formula; case; functional; remark; thermochemical threshold energy at 0 K [eV]
dissociative electron capture by In(OH)3 in the gas phase giving In(OH)2 + OH⁻; -; B2GP-PLYP-D3(BJ)//ωB97X-D3(BJ); not checked against measurements; 1.75
the gas-phase dissociative electron attachment e⁻ + FeH(CO)2 → FeH(CO)⁻ + CO; -; PBE0-D3(BJ)//ωB97X-D3(BJ); "not checked against measurements; a ground state's spin is unsure"; -0.02
gas-phase ion-pair formation e⁻ + MoCp(NH2)2 → Mo(NH2)2⁺ + Cp⁻ + e⁻; -; PBE0-D3(BJ)//ωB97X-D3(BJ); "not checked against measurements; a ground state's spin is unsure"; 8.42
gas-phase ion-pair formation e⁻ + nPrNH2 → CH3CH2CH2NH⁺ (rearranged) + H⁻ + e⁻; parent molecule: propylamine; B2GP-PLYP-D3(BJ)//ωB97X-D3(BJ); not checked against measurements; 8.79
gas-phase dissociative electron attachment e⁻ + V(NMe2) → V + NMe2⁻; -; CCSD(T)//ωB97X-D3(BJ); "not checked against measurements; a ground state's spin is unsure"; 2.47
gas-phase ion-pair formation e⁻ + Sn(tBu)(NMe2)2 → Sn(NMe2)2⁻ + tBu⁺ + e⁻; -; B2GP-PLYP-D3(BJ)//ωB97X-D3(BJ); not checked against measurements; 6.86
gas-phase dissociative electron attachment e⁻ + InMeI → InMe⁻ + I; -; B2GP-PLYP-D3(BJ)//ωB97X-D3(BJ); not checked against measurements; 1.59
gas-phase dissociative electron attachment e⁻ + MeCN → CN + CH3⁻; parent molecule: acetonitrile; PBE0-D3(BJ)//ωB97X-D3(BJ); not checked against measurements; 5.48
gas-phase dissociative electron attachment e⁻ + AlH2(OMe) → AlH(OMe) + H⁻; -; CCSD(T)//ωB97X-D3(BJ); not checked against measurements; 2.88
gas-phase dissociative ionization e⁻ + HfCl4(NMe3) → HfCl4 + NMe3⁺ + 2 e⁻; -; PBE0-D3(BJ)//ωB97X-D3(BJ); not checked against measurements; 8.58
gas-phase dissociative electron attachment e⁻ + BBr3(OMe2) → BBr2(OMe2) + Br⁻; -; CCSD(T)//ωB97X-D3(BJ); not checked against measurements; 0.79
the gas-phase dissociative electron attachment e⁻ + TiCpMe → TiCp⁻ + CH3; -; PBE0-D3(BJ)//ωB97X-D3(BJ); "not checked against measurements; a ground state's spin is unsure"; 2.57